Within GGA-PBE, ordered W₀.₅Mo₀.₅O₃ (Pm) (remark: doubtful: it includes the strain energy of another functional's geometry) is found to have a relative energy taking the P21/m atomic ordering with 0% unlike-species pairs as zero of -2.238 meV atom⁻¹.